With hybrid DFT (HSE06), we obtain for Au on Si's site near the interface of pseudomorphic Si0.75Ge0.25 on Si(001) (2.0 Å into the Si from interface 1, at a site bonded to 4 Si) (remark: one site in one model) an integrated spin density in charge state +2 of 1 Bohr magnetons, a distance from the Au atom to its nearest bonded neighbor, Si, in the +2 charge state of 2.441 Å, an atomic charge of Au in the intrinsic atomic orbital basis, charge state +2 of 0.59 e and a max. Hirshfeld spin per atom (Au, q = +2) of 0.18 Bohr magnetons. With hybrid DFT (HSE06), we obtain for an interstitial O defect in the near-interface region of a SiO$_{2}$/4H-SiC(1$\bar{1}$00) stack (0.0 Å into the 4H-SiC from interface 2, bonded to 1 C + 1 Si at charge +1, bonded to 2 Si at charge -2) (remark: one site in one model) an integrated spin density in charge state +1 of 1 Bohr magnetons, a distance from the O atom to its nearest bonded neighbor, C, in the +1 charge state of 1.435 Å, an atomic charge of O in the intrinsic atomic orbital basis, charge state +1 of -0.63 e and a max. Hirshfeld spin per atom (C, q = +1) of 0.21 Bohr magnetons.